Q: What does HSE give for GaN (wurtzite), Mg content 16.7% and Ti content 16.7% of cation sites (relaxed lattice parameters and positions (zero stress), one Ga<sub>32</sub>Mg<sub>8</sub>Ti<sub>8</sub>N<sub>48</sub> SQS, no configurational averaging) (remark: not checked against measurements)?
A: The unit-cell parameter a is 3.234 Å and the unit-cell dimension along the c axis is 5.180 Å.

Q: What does transition-state theory on optB88-vdW//r2SCAN+rVV10 give for MoOCl4 adsorbed on a full inhibitor layer of butylphosphonic acid (bound by BuPO3H2 → PC4H10O3* + ½ H2; 5.4 per nm²), less one molecule per cell, on bare W(110) (1.48 nm² cell, gas at 10 Pa) (remark: not checked against measurements; each molecule is taken to wait as the bound ion; the adsorbed precursor is ionized, so this holds only at about one per cell; the reference layer relaxed to a lower form; with estimated vibrations)?
A: The log10 of the equilibrium fractional coverage by the intact molecule at 400 °C, ignoring reactions is 0.0.

Q: What does r2SCAN with HSE06 band edges + a polaron self-interaction correction give for Gd<sub>Si</sub> in zirconium silicate (ZrSiO<sub>4</sub>) (I4<sub>1</sub>/amd) (remark: the host's gap may be too narrow; the carriers probably lie mostly on the host's atoms; this method missed its lab check; 4f levels left out)?
A: The (-1/0) thermodynamic transition level above the valence band edge is 2.07 eV and the (-1/0) thermodynamic transition level below the conduction band edge is 4.38 eV.

Q: What does B2GP-PLYP-D3(BJ)//ωB97X-D3(BJ) give for the gas-phase dissociative electron attachment e⁻ + Co(OMe) → Co + OCH3⁻ (remark: not checked against measurements; a ground state's spin is unsure)?
A: The thermochemical threshold at 0 K is 1.08 eV.